[WC] rhombohedral KLaSe2 in #166, lattice parameters set to RbLaSe2 values: harmonic average of the effective mass of holes over crystal directions = 0.631 m₀
[DFT (PBEsol)] trigonal BaSi2 in P-3m1: electron-phonon resistivity at 300 K = 26.9 micro-ohm cm
[HISS] cubic Zr3InN in #221: calculated electronic band gap = 0.00 eV
[DD-r²SCANH] orthorhombic KZrF5 in #71, under biaxial strain of -1.5% in the (001) plane, other dimensions fixed: calculated electronic band gap = 12.78 eV